## monoclinic BaF3 (space group P21/m, #11)
r²SCAN shifted to the HSE06 gap results
calculated E_onset − E_g: 0.08 eV
direct absorption edge (α = 10 μm⁻¹): 3.53 eV
589 nm absorption coefficient due to k-conserving transitions: 0.00 per μm
ideal solar conversion efficiency of a 0.5 micron thick PV cell without phonon-assisted absorption: 1.5 %

## tetragonal Cs2Mg2BiSb (space group P4mm, #99)
r²SCAN shifted to the HSE06 gap+SOC results
calculated E_onset − E_g: 0.60 eV
direct absorption edge (α = 10 μm⁻¹): 2.22 eV
589 nm absorption coefficient due to k-conserving transitions: 6.5 per μm
ideal solar conversion efficiency of a 0.5 micron thick PV cell without phonon-assisted absorption: 16.4 %